{"formula": "orthorhombic Eu₂TiO₅", "case": "300 K", "xc": "r2SCAN meta-GGA", "lattice thermal conductivity (a) [W/(m K)]": 4.8, "lattice thermal conductivity (b) [W/(m K)]": 9.4, "lattice thermal conductivity (c) [W/(m K)]": 4.0}
{"formula": "MgZnSe2", "sg": "Pmn21", "case": "at 300 K", "xc": "r²SCAN+rVV10", "lattice thermal conductivity [W/(m K)]": 13, "isotopically pure lattice thermal conductivity [W/(m K)]": 14, "lattice thermal conductivity in 100 nm grains [W/(m K)]": 6.2, "lattice thermal diffusivity [mm²/s]": 8.0, "isochoric heat capacity [MJ/(m³ K)]": 1.60, "heat capacity weighted anharmonic linewidth percent of frequency": 0.85}
{"formula": "BaNbVO₆", "sg": "P3", "case": "300 K", "xc": "r2SCAN meta-GGA", "lattice thermal conductivity [W/(m K)]": 2.7, "isotopically pure lattice thermal conductivity [W/(m K)]": 2.7, "lattice thermal conductivity in 100 nm grains [W/(m K)]": 2.3, "lattice thermal diffusivity [mm²/s]": 1.3, "isochoric heat capacity [MJ/(m³ K)]": 2.11, "heat capacity weighted anharmonic linewidth percent of frequency": 4.2}
{"formula": "holmium oxysulfide", "sg": "P-3m1", "case": "300 K", "xc": "r2SCAN meta-GGA", "lattice thermal conductivity (a) [W/(m K)]": 18, "lattice thermal conductivity (b) [W/(m K)]": 18, "lattice thermal conductivity (c) [W/(m K)]": 12}
{"formula": "AgNiAlF₆", "sg": "P-31c", "case": "600 K", "xc": "r²SCAN+U", "lattice thermal conductivity [W/(m K)]": 1.3, "isotopically pure lattice thermal conductivity [W/(m K)]": 1.3, "lattice thermal conductivity in 100 nm grains [W/(m K)]": 1.2, "lattice thermal diffusivity [mm²/s]": 0.43, "isochoric heat capacity [MJ/(m³ K)]": 3.01, "heat capacity weighted anharmonic linewidth percent of frequency": 6.2}
{"formula": "K₂Mn₃Te₄", "sg": "Ibam", "case": "300 K", "xc": "r²SCAN+rVV10", "lattice thermal conductivity (a) [W/(m K)]": 0.93, "lattice thermal conductivity (b) [W/(m K)]": 0.96, "lattice thermal conductivity (c) [W/(m K)]": 0.61}
{"formula": "CuGaTeS", "sg": "Cc", "case": "600 K", "xc": "r2SCAN meta-GGA", "lattice thermal conductivity [W/(m K)]": 3.6, "isotopically pure lattice thermal conductivity [W/(m K)]": 3.6, "lattice thermal conductivity in 100 nm grains [W/(m K)]": 2.0, "lattice thermal diffusivity [mm²/s]": 2.0, "isochoric heat capacity [MJ/(m³ K)]": 1.80, "heat capacity weighted anharmonic linewidth percent of frequency": 5.0}
{"formula": "InGeSe", "sg": "R-3m", "case": "600 K", "xc": "r²SCAN+rVV10", "lattice thermal conductivity [W/(m K)]": 5.0, "isotopically pure lattice thermal conductivity [W/(m K)]": 5.1, "lattice thermal conductivity in 100 nm grains [W/(m K)]": 3.3, "lattice thermal diffusivity [mm²/s]": 3.4, "isochoric heat capacity [MJ/(m³ K)]": 1.50, "heat capacity weighted anharmonic linewidth percent of frequency": 1.5}
{"formula": "YMgCrS₄", "sg": "Imma", "case": "300 K", "xc": "r2SCAN meta-GGA", "lattice thermal conductivity [W/(m K)]": 8.8, "isotopically pure lattice thermal conductivity [W/(m K)]": 8.8, "lattice thermal conductivity in 100 nm grains [W/(m K)]": 4.4, "lattice thermal diffusivity [mm²/s]": 5.1, "isochoric heat capacity [MJ/(m³ K)]": 1.71, "heat capacity weighted anharmonic linewidth percent of frequency": 1.0}
{"formula": "Mg₃SnTe₄", "sg": "P2/c", "case": "300 K", "xc": "r²SCAN+rVV10", "lattice thermal conductivity [W/(m K)]": 1.5, "isotopically pure lattice thermal conductivity [W/(m K)]": 1.5, "lattice thermal conductivity in 100 nm grains [W/(m K)]": 1.1, "lattice thermal diffusivity [mm²/s]": 1.1, "isochoric heat capacity [MJ/(m³ K)]": 1.45, "heat capacity weighted anharmonic linewidth percent of frequency": 8.0}
{"formula": "Cs₃AuSi₄", "sg": "Pmmn", "case": "300 K", "xc": "r2SCAN meta-GGA", "lattice thermal conductivity (a) [W/(m K)]": 0.50, "lattice thermal conductivity (b) [W/(m K)]": 0.35, "lattice thermal conductivity (c) [W/(m K)]": 0.75}
{"formula": "CaMg₅S₆", "sg": "C2/m", "case": "300 K", "xc": "r2SCAN meta-GGA", "lattice thermal conductivity [W/(m K)]": 6.4, "isotopically pure lattice thermal conductivity [W/(m K)]": 6.5, "lattice thermal conductivity in 100 nm grains [W/(m K)]": 4.6, "lattice thermal diffusivity [mm²/s]": 3.2, "isochoric heat capacity [MJ/(m³ K)]": 2.02, "heat capacity weighted anharmonic linewidth percent of frequency": 1.8}
{"formula": "ferrous sulfate", "sg": "Pnma", "case": "600 K", "xc": "r²SCAN+U", "lattice thermal conductivity [W/(m K)]": 1.5, "isotopically pure lattice thermal conductivity [W/(m K)]": 1.5, "lattice thermal conductivity in 100 nm grains [W/(m K)]": 1.4, "lattice thermal diffusivity [mm²/s]": 0.50, "isochoric heat capacity [MJ/(m³ K)]": 2.98, "heat capacity weighted anharmonic linewidth percent of frequency": 6.5}
{"formula": "Hg-1223 (Hg-1223)", "case": "300 K", "xc": "r2SCAN meta-GGA", "lattice thermal conductivity [W/(m K)]": 3.7, "isotopically pure lattice thermal conductivity [W/(m K)]": 3.7, "lattice thermal conductivity in 100 nm grains [W/(m K)]": 3.1, "lattice thermal diffusivity [mm²/s]": 1.6, "isochoric heat capacity [MJ/(m³ K)]": 2.38, "heat capacity weighted anharmonic linewidth percent of frequency": 3.2}
{"formula": "TmCrTeO₆", "sg": "P-31c", "case": "600 K", "xc": "r²SCAN+U", "lattice thermal conductivity [W/(m K)]": 6.2, "isotopically pure lattice thermal conductivity [W/(m K)]": 6.2, "lattice thermal conductivity in 100 nm grains [W/(m K)]": 4.5, "lattice thermal diffusivity [mm²/s]": 1.9, "isochoric heat capacity [MJ/(m³ K)]": 3.17, "heat capacity weighted anharmonic linewidth percent of frequency": 1.7}
{"formula": "Sr₃W₂O₉", "sg": "C2/c", "case": "300 K", "xc": "r2SCAN meta-GGA", "lattice thermal conductivity (a) [W/(m K)]": 2.0, "lattice thermal conductivity (b) [W/(m K)]": 1.9, "lattice thermal conductivity (c) [W/(m K)]": 1.1}